Formula; Case; Theory; Remark; top harmonic frequency among the H vibrations [1/cm]; Bader net charge on hydrogen [e]
O vacancy occupied by a single H atom in amorphous In-Hf-Zn-O (In:Hf:Zn = 3:1:2); q = +1, d(H–Zn) = 1.85 Å, d(H–In) = 1.87, 2.17 Å, nearest H···O = 2.39 Å; r²SCAN; "a learned potential made the glass; this method's wavenumbers just missed their lab check"; 1458; -0.47